Computed values

According to DD-PBE0 on HSE06 geometries, a Li-for-Ga substitution (LiGa) in wurtzite GaN (charge 0, spin 1, about Cs symmetry, nucleus: Ga with 4 N at 1.92 to 1.94 Å, 1.94 Å from the atom with the most spin, mean of 3 alike) has a C$_Q$(⁶⁹Ga) of 12.6 MHz and a net unpaired spin inside the atomic Voronoi polyhedron of -0.005 electrons. According to HSE06, H in an interstitial position paired with a C-for-O substitution (H$_{\mathrm{i}}$–C$_{\mathrm{O}}$) in β-Ga$_2$O$_3$ (charge 0, spin 1/2, on the O site with 3 Ga at a mean 1.91 Å, about Cs symmetry, nucleus: Ga with 4 O at 1.83 to 1.87 Å, 3.51 Å from the atom with the most spin, mean of 2 alike) (remark: this charge is never the stable one; the sign means little, as η is near 1) has a C$_Q$(⁶⁹Ga) of 13.6 MHz and a quadrupolar asymmetry parameter η$_Q$ of 0.97. At the PBEsol on HSE06 geometries level, H in an interstitial position paired with a Ga vacancy defect (H$_{\mathrm{i}}$–Vac$_{\mathrm{Ga}}$) in monoclinic InGaZnO$_4$ [P2/m] (Ga and Zn ordered in rows, charge -1, spin 1/2, about C1 symmetry, nucleus: Ga with 5 O at 1.89 to 2.15 Å, 3.86 Å from the atom with the most spin) (remark: this charge is never the stable one) shows a C$_Q$(⁶⁹Ga) of 6.02 MHz and a net unpaired spin inside the atomic Voronoi polyhedron of 0.001 electrons.